* amorphous In2O3, O atom (bonded to 3 In; 2.93 Å from the defect) at interstitial H (charge +1; as a hydroxyl; nearest metals In at 2.5 Å, In at 2.5 Å, In at 2.7 Å, In at 2.8 Å and In at 2.9 Å): DFT (r2SCAN) (remark: not checked against measurements; a learned potential made the glass; without the cell's charged background, about 0.2 eV higher per unit of positive charge; with the core hole its sign may differ) initial-state ΔBE(O 1s) vs. the O mean in the defect-free film 0.20 eV, defect-induced initial-state shift in the O 1s binding energy of the same atom 0.16 eV
* clean copper (111) surface, reaction [C2F3O2]* + HfCp(NMe2)3 → NMe2* + [C2F3O2]Hf(C5H5)(NMe2)2* (HfCp(NMe2)3 = (cyclopentadienyl)tris(dimethylamido)hafnium) at a full inhibitor layer of CF3COOH (bound by CF3COOH → C2O2F3* + ½ H2; 6.1 per nm²), 1.48 nm² supercell, gas pressure 10 Pa: transition-state theory on rev-vdW-DF2//r²SCAN+rVV10 (remark: not checked against measurements; a surface atom is drawn up, over an unknown barrier; an unconfirmed saddle; its electronic state is in doubt; the adsorbed precursor is ionized, so this holds only at about one per cell; the product can fall back, so it assumes a further step that takes 1 s; with estimated vibrations) log10(r_net / s⁻¹) per site at 150 °C, competing reactions neglected -20.7, log10(r_net / s⁻¹) per site at 250 °C, competing reactions neglected -19.7, log10(r_net / s⁻¹) per site at 350 °C, competing reactions neglected -19.0
* bare amorphous InGaZnO4, F atom (bonded to Ga of the surface; F-surface Ga 1.76 Å) of reacted XeF2 (split into Xe (on Zn) and 2 × F (on Ga)), coverage 0.86 per nm²: r²SCAN on r²SCAN+rVV10 geometries (remark: one small patch, and a learned potential made the glass; other products may be lower) ground-state partial charge on F from Bader analysis -0.73 e, Bader charge on core-ionised F, counting the hole's positive charge 0.02 e, adsorbate Bader electron gain in the core-hole state (overstates charge transfer) 0.22
* aqueous cleavage of the Ge-O bond of Ge(OH)3-OSiH3 (a cluster model of SiGe's oxide) by HO2⁻ (keeping its O-O bond), associative pathway, 3 additional explicit waters, etchant concentration 1 mol/L: ωB97M-V/SMD//B3LYP-D4 (remark: this method missed its lab check) Gibbs free energy of the reactant complex relative to the separated reactants at 25 °C -5.5 kJ mol⁻¹, Gibbs free energy of the first transition state (Ge-O bond formation) relative to the separated reactants at 25 °C 15.5 kJ mol⁻¹, Gibbs free energy change for forming the intermediate adduct from the separated reactants at 25 °C -23.5 kJ mol⁻¹, Gibbs free energy of TS2 (Ge–O bond cleavage) relative to the separated reactants at 25 °C 22.0 kJ mol⁻¹, G(product complex) − G(separated reactants) at 25 °C -0.2 kJ mol⁻¹
* rutile tin dioxide, N atom occupying an O lattice site, neutral spin-1/2 defects at 1×10²⁰ cm⁻³, direction-averaged: HSE06 (partly with r²SCAN force constants) + T-matrix and Boltzmann transport (remark: the same calculation in r2SCAN missed its lab check; leaves out scattering by the defect's spin or reorientation) lattice thermal conductivity κ_L at 200 K 77.6 W m-1 K-1, lattice thermal conductivity κ_L at 400 K 32.8 W m-1 K-1, lattice thermal conductivity κ_L at 600 K 20.7 W m-1 K-1
* SiIN(CH3)2* → N(CH3)2* + SiI* on Si-terminated C54-TiSi2(111): r²SCAN+rVV10//rev-vdW-DF2 (remark: not checked against measurements) energy change of the surface reaction, each species adsorbed on its own 0.14 eV
* 3C-SiC (F-43m), vacancy of C, 3C polytype, charge +1, spin 1/2, about Cs symmetry, nucleus: Si with 4 C at 1.88 to 1.89 Å, 5.44 Å from the atom with the most spin, mean of 4 alike: hybrid DFT (HSE06) (remark: the isotropic part lacks core polarization) ²⁹Si HFC A_xx (principal value of smallest magnitude) -8.35 MHz, ²⁹Si A-tensor principal component of second-largest magnitude -8.63 MHz, ²⁹Si principal hyperfine coupling constant of largest magnitude -12.2 MHz
* amorphous WO3 with 4.1 × 10¹⁴ OH/cm² (model of W native oxide), HfCl4 adsorbed, lateral cell area: 1.46 nm²: transition-state theory on r²SCAN+rVV10 (remark: not checked against measurements; one patch of a glass that a learned potential made) k_B T² d ln k_des/dT for molecular desorption at 250 °C 1.20 eV, base-10 logarithm of the Arrhenius A factor for non-dissociative desorption in s⁻¹ at 250 °C 17.3, log10 of the rate constant for non-dissociative desorption in s⁻¹ at 150 °C 3.0, log10 of the rate constant for non-dissociative desorption in s⁻¹ at 250 °C 5.8, log10 of the rate constant for non-dissociative desorption in s⁻¹ at 350 °C 7.6, log10 of the rate constant for non-dissociative desorption in s⁻¹ at 450 °C 8.9